First-principles data

1. the gas-phase reaction Si(CH2Ph)Cl3 → SiCl3 + CH2Ph: a collision-limit estimate on r2SCAN-D4//PBE0-D3(BJ) (remark: not checked against measurements) log₁₀ of the upper-bound high-pressure-limit rate coefficient in s⁻¹ at 200 °C -13.4, log₁₀ of the upper-bound high-pressure-limit rate coefficient in s⁻¹ at 300 °C -7.5, log₁₀ of the upper-bound high-pressure-limit rate coefficient in s⁻¹ at 400 °C -3.4
2. the gas-phase reaction SiMe3F → SiMe3 + F: a collision-limit estimate on r2SCAN-D4//PBE0-D3(BJ) (remark: not checked against measurements) log₁₀ of the upper-bound high-pressure-limit rate coefficient in s⁻¹ at 200 °C -54.4, log₁₀ of the upper-bound high-pressure-limit rate coefficient in s⁻¹ at 300 °C -41.9, log₁₀ of the upper-bound high-pressure-limit rate coefficient in s⁻¹ at 400 °C -33.1
3. the gas-phase reaction InMe2(hfac) → InMe2 + hfac, hfac: hexafluoroacetylacetonato: a collision-limit estimate on CCSD(T)//PBE0-D3(BJ) (remark: not checked against measurements) log₁₀ of the upper-bound high-pressure-limit rate coefficient in s⁻¹ at 200 °C -27.1, log₁₀ of the upper-bound high-pressure-limit rate coefficient in s⁻¹ at 300 °C -18.8, log₁₀ of the upper-bound high-pressure-limit rate coefficient in s⁻¹ at 400 °C -13.0
4. gas-phase reaction [GaMe2Cl]2 → 2 GaMe2Cl: a collision-limit estimate on CCSD(T)//PBE0-D3(BJ) (remark: not checked against measurements) log₁₀ of the upper-bound high-pressure-limit rate coefficient in s⁻¹ at 200 °C 6.9, log₁₀ of the upper-bound high-pressure-limit rate coefficient in s⁻¹ at 300 °C 8.9, log₁₀ of the upper-bound high-pressure-limit rate coefficient in s⁻¹ at 400 °C 10.3
5. gas-phase reaction LuCl3 → LuCl2 + Cl: a collision-limit estimate on ωB97M(2)//PBE0-D3(BJ) (remark: not checked against measurements) log₁₀ of the upper-bound high-pressure-limit rate coefficient in s⁻¹ at 200 °C -37.2, log₁₀ of the upper-bound high-pressure-limit rate coefficient in s⁻¹ at 300 °C -27.7, log₁₀ of the upper-bound high-pressure-limit rate coefficient in s⁻¹ at 400 °C -21.1
6. gas-phase reaction HfCl(OH)3 → HfCl(OH)2 + OH: a collision-limit estimate on r2SCAN-D4//PBE0-D3(BJ) (remark: not checked against measurements) log₁₀ of the upper-bound high-pressure-limit rate coefficient in s⁻¹ at 200 °C -41.0, log₁₀ of the upper-bound high-pressure-limit rate coefficient in s⁻¹ at 300 °C -30.9, log₁₀ of the upper-bound high-pressure-limit rate coefficient in s⁻¹ at 400 °C -23.8
7. gas-phase reaction PMe2Cl → PMe2 + Cl: a collision-limit estimate on PBE0-D3(BJ) (remark: not checked against measurements) log₁₀ of the upper-bound high-pressure-limit rate coefficient in s⁻¹ at 200 °C -21.8, log₁₀ of the upper-bound high-pressure-limit rate coefficient in s⁻¹ at 300 °C -15.1, log₁₀ of the upper-bound high-pressure-limit rate coefficient in s⁻¹ at 400 °C -10.4
8. gas-phase reaction Ru(CO)4(PEt3) → Ru(CO)4 + PEt3: a collision-limit estimate on CCSD(T)//PBE0-D3(BJ) (remark: not checked against measurements) log₁₀ of the upper-bound high-pressure-limit rate coefficient in s⁻¹ at 200 °C -1.9, log₁₀ of the upper-bound high-pressure-limit rate coefficient in s⁻¹ at 300 °C 1.9, log₁₀ of the upper-bound high-pressure-limit rate coefficient in s⁻¹ at 400 °C 4.6
9. gas-phase reaction Zr(NMe2)3(Me-amd) → Zr(NMe2)2(Me-amd) + NMe2, Me-amd: N,N'-dimethylacetamidinato: a collision-limit estimate on ωB97M-V//PBE0-D3(BJ) (remark: not checked against measurements) log₁₀ of the upper-bound high-pressure-limit rate coefficient in s⁻¹ at 200 °C -18.7, log₁₀ of the upper-bound high-pressure-limit rate coefficient in s⁻¹ at 300 °C -11.9, log₁₀ of the upper-bound high-pressure-limit rate coefficient in s⁻¹ at 400 °C -7.2
10. the gas-phase reaction [InHCl2]2 → 2 InHCl2: a collision-limit estimate on r2SCAN-D4//PBE0-D3(BJ) (remark: not checked against measurements) log₁₀ of the upper-bound high-pressure-limit rate coefficient in s⁻¹ at 200 °C 4.1, log₁₀ of the upper-bound high-pressure-limit rate coefficient in s⁻¹ at 300 °C 6.6, log₁₀ of the upper-bound high-pressure-limit rate coefficient in s⁻¹ at 400 °C 8.4
11. the gas-phase reaction Mo(MeCp)(CO)2(NO) → Mo(CO)2(NO) + MeCp: a collision-limit estimate on ωB97M-V//PBE0-D3(BJ) (remark: not checked against measurements; unsure, as CCSD(T) disagrees) log₁₀ of the upper-bound high-pressure-limit rate coefficient in s⁻¹ at 200 °C -33.6, log₁₀ of the upper-bound high-pressure-limit rate coefficient in s⁻¹ at 300 °C -24.1, log₁₀ of the upper-bound high-pressure-limit rate coefficient in s⁻¹ at 400 °C -17.3
12. the gas-phase reaction SnCl3(OtBu) → SnCl3 + OtBu: a collision-limit estimate on PBE0-D3(BJ) (remark: not checked against measurements) log₁₀ of the upper-bound high-pressure-limit rate coefficient in s⁻¹ at 200 °C -12.6, log₁₀ of the upper-bound high-pressure-limit rate coefficient in s⁻¹ at 300 °C -6.9, log₁₀ of the upper-bound high-pressure-limit rate coefficient in s⁻¹ at 400 °C -3.0
13. gas-phase reaction GeMe2(OH)2 → GeMe2(OH) + OH: a collision-limit estimate on CCSD(T)//PBE0-D3(BJ) (remark: not checked against measurements) log₁₀ of the upper-bound high-pressure-limit rate coefficient in s⁻¹ at 200 °C -31.8, log₁₀ of the upper-bound high-pressure-limit rate coefficient in s⁻¹ at 300 °C -23.0, log₁₀ of the upper-bound high-pressure-limit rate coefficient in s⁻¹ at 400 °C -16.9
14. gas-phase reaction MoI2 → MoI + I: a collision-limit estimate on CCSD(T)//PBE0-D3(BJ) (remark: not checked against measurements) log₁₀ of the upper-bound high-pressure-limit rate coefficient in s⁻¹ at 200 °C -12.1, log₁₀ of the upper-bound high-pressure-limit rate coefficient in s⁻¹ at 300 °C -7.3, log₁₀ of the upper-bound high-pressure-limit rate coefficient in s⁻¹ at 400 °C -4.0
15. gas-phase reaction NbCl4(NHMe) → NbCl4 + NHMe: a collision-limit estimate on CCSD(T)//PBE0-D3(BJ) (remark: not checked against measurements) log₁₀ of the upper-bound high-pressure-limit rate coefficient in s⁻¹ at 200 °C -10.3, log₁₀ of the upper-bound high-pressure-limit rate coefficient in s⁻¹ at 300 °C -5.2, log₁₀ of the upper-bound high-pressure-limit rate coefficient in s⁻¹ at 400 °C -1.7
16. gas-phase reaction Se(iBu)2 → Se(iBu) + iBu: a collision-limit estimate on CCSD(T)//PBE0-D3(BJ) (remark: not checked against measurements) log₁₀ of the upper-bound high-pressure-limit rate coefficient in s⁻¹ at 200 °C -9.6, log₁₀ of the upper-bound high-pressure-limit rate coefficient in s⁻¹ at 300 °C -4.3, log₁₀ of the upper-bound high-pressure-limit rate coefficient in s⁻¹ at 400 °C -0.6
17. gas-phase reaction SBr2 → SBr + Br: a collision-limit estimate on PBE0-D3(BJ) (remark: not checked against measurements) log₁₀ of the upper-bound high-pressure-limit rate coefficient in s⁻¹ at 200 °C -6.8, log₁₀ of the upper-bound high-pressure-limit rate coefficient in s⁻¹ at 300 °C -2.9, log₁₀ of the upper-bound high-pressure-limit rate coefficient in s⁻¹ at 400 °C -0.1
18. gas-phase reaction HfCl4(NH2Me) → HfCl4 + MeNH2: a collision-limit estimate on r2SCAN-D4//PBE0-D3(BJ) (remark: not checked against measurements) log₁₀ of the upper-bound high-pressure-limit rate coefficient in s⁻¹ at 200 °C 6.4, log₁₀ of the upper-bound high-pressure-limit rate coefficient in s⁻¹ at 300 °C 8.3, log₁₀ of the upper-bound high-pressure-limit rate coefficient in s⁻¹ at 400 °C 9.7
19. gas-phase reaction Co(vtms)(CO)2(NO) → Co(CO)2(NO) + SiMe3(vinyl), vtms: vinyltrimethylsilane: a collision-limit estimate on ωB97M(2)//PBE0-D3(BJ) (remark: not checked against measurements; the functionals disagree widely; far from the other functionals) log₁₀ of the upper-bound high-pressure-limit rate coefficient in s⁻¹ at 200 °C -3.4, log₁₀ of the upper-bound high-pressure-limit rate coefficient in s⁻¹ at 300 °C 0.8, log₁₀ of the upper-bound high-pressure-limit rate coefficient in s⁻¹ at 400 °C 3.7
20. gas-phase reaction Al(CF3)3 → Al(CF3)2 + CF3: a collision-limit estimate on CCSD(T)//PBE0-D3(BJ) (remark: not checked against measurements) log₁₀ of the upper-bound high-pressure-limit rate coefficient in s⁻¹ at 200 °C -14.9, log₁₀ of the upper-bound high-pressure-limit rate coefficient in s⁻¹ at 300 °C -8.9, log₁₀ of the upper-bound high-pressure-limit rate coefficient in s⁻¹ at 400 °C -4.6
21. gas-phase reaction GeFCl3 → GeCl3 + F: a collision-limit estimate on r2SCAN-D4//PBE0-D3(BJ) (remark: not checked against measurements) log₁₀ of the upper-bound high-pressure-limit rate coefficient in s⁻¹ at 200 °C -36.2, log₁₀ of the upper-bound high-pressure-limit rate coefficient in s⁻¹ at 300 °C -26.8, log₁₀ of the upper-bound high-pressure-limit rate coefficient in s⁻¹ at 400 °C -20.2
22. the gas-phase reaction [GaMe2(NMe2)]2 → 2 GaMe2(NMe2): a collision-limit estimate on CCSD(T)//PBE0-D3(BJ) (remark: not checked against measurements) log₁₀ of the upper-bound high-pressure-limit rate coefficient in s⁻¹ at 200 °C -0.9, log₁₀ of the upper-bound high-pressure-limit rate coefficient in s⁻¹ at 300 °C 2.7, log₁₀ of the upper-bound high-pressure-limit rate coefficient in s⁻¹ at 400 °C 5.2
23. gas-phase reaction TaO(NEtMe)3 → TaO(NEtMe)2 + NEtMe: a collision-limit estimate on ωB97M(2)//PBE0-D3(BJ) (remark: not checked against measurements) log₁₀ of the upper-bound high-pressure-limit rate coefficient in s⁻¹ at 200 °C -22.1, log₁₀ of the upper-bound high-pressure-limit rate coefficient in s⁻¹ at 300 °C -14.6, log₁₀ of the upper-bound high-pressure-limit rate coefficient in s⁻¹ at 400 °C -9.4
24. gas-phase reaction Ti(SiMe3)(NMe2)3 → Ti(NMe2)3 + SiMe3: a collision-limit estimate on PBE0-D3(BJ) (remark: not checked against measurements) log₁₀ of the upper-bound high-pressure-limit rate coefficient in s⁻¹ at 200 °C -4.6, log₁₀ of the upper-bound high-pressure-limit rate coefficient in s⁻¹ at 300 °C -0.3, log₁₀ of the upper-bound high-pressure-limit rate coefficient in s⁻¹ at 400 °C 2.6
25. gas-phase reaction InMe2(NC4H8) → InMe2 + NC4H8, NC4H8: pyrrolidino: a collision-limit estimate on ωB97M-V//PBE0-D3(BJ) (remark: not checked against measurements) log₁₀ of the upper-bound high-pressure-limit rate coefficient in s⁻¹ at 200 °C -9.1, log₁₀ of the upper-bound high-pressure-limit rate coefficient in s⁻¹ at 300 °C -4.0, log₁₀ of the upper-bound high-pressure-limit rate coefficient in s⁻¹ at 400 °C -0.5
26. gas-phase reaction LaCl3(CO) → LaCl3 + CO: a collision-limit estimate on r2SCAN-D4//PBE0-D3(BJ) (remark: not checked against measurements) log₁₀ of the upper-bound high-pressure-limit rate coefficient in s⁻¹ at 200 °C 12.0, log₁₀ of the upper-bound high-pressure-limit rate coefficient in s⁻¹ at 300 °C 12.9
27. gas-phase reaction AlMe3(NMe3) → AlMe3 + NMe3: a collision-limit estimate on PBE0-D3(BJ) (remark: not checked against measurements) log₁₀ of the upper-bound high-pressure-limit rate coefficient in s⁻¹ at 200 °C 6.6, log₁₀ of the upper-bound high-pressure-limit rate coefficient in s⁻¹ at 300 °C 8.6, log₁₀ of the upper-bound high-pressure-limit rate coefficient in s⁻¹ at 400 °C 10.0
28. gas-phase reaction SiMe3(OMe) → SiMe2(OMe) + Me: a collision-limit estimate on ωB97M-V//PBE0-D3(BJ) (remark: not checked against measurements) log₁₀ of the upper-bound high-pressure-limit rate coefficient in s⁻¹ at 200 °C -25.1, log₁₀ of the upper-bound high-pressure-limit rate coefficient in s⁻¹ at 300 °C -17.4, log₁₀ of the upper-bound high-pressure-limit rate coefficient in s⁻¹ at 400 °C -12.1
29. the gas-phase reaction Se(nPr)2 → Se(nPr) + nPr: a collision-limit estimate on PBE0-D3(BJ) (remark: not checked against measurements) log₁₀ of the upper-bound high-pressure-limit rate coefficient in s⁻¹ at 200 °C -8.3, log₁₀ of the upper-bound high-pressure-limit rate coefficient in s⁻¹ at 300 °C -3.3, log₁₀ of the upper-bound high-pressure-limit rate coefficient in s⁻¹ at 400 °C 0.3
30. gas-phase reaction SnCl4(NMe3) → SnCl4 + NMe3: a collision-limit estimate on ωB97M(2)//PBE0-D3(BJ) (remark: not checked against measurements) log₁₀ of the upper-bound high-pressure-limit rate coefficient in s⁻¹ at 200 °C 10.1, log₁₀ of the upper-bound high-pressure-limit rate coefficient in s⁻¹ at 300 °C 11.6, log₁₀ of the upper-bound high-pressure-limit rate coefficient in s⁻¹ at 400 °C 12.6
31. the gas-phase reaction Ti(iBu)(OMe)3 → Ti(OMe)3 + iBu: a collision-limit estimate on ωB97M-V//PBE0-D3(BJ) (remark: not checked against measurements) log₁₀ of the upper-bound high-pressure-limit rate coefficient in s⁻¹ at 200 °C -2.1, log₁₀ of the upper-bound high-pressure-limit rate coefficient in s⁻¹ at 300 °C 2.1, log₁₀ of the upper-bound high-pressure-limit rate coefficient in s⁻¹ at 400 °C 5.1
32. the gas-phase reaction SnCl3(StBu) → SnCl3 + StBu: a collision-limit estimate on ωB97M(2)//PBE0-D3(BJ) (remark: not checked against measurements) log₁₀ of the upper-bound high-pressure-limit rate coefficient in s⁻¹ at 200 °C -11.9, log₁₀ of the upper-bound high-pressure-limit rate coefficient in s⁻¹ at 300 °C -6.4, log₁₀ of the upper-bound high-pressure-limit rate coefficient in s⁻¹ at 400 °C -2.5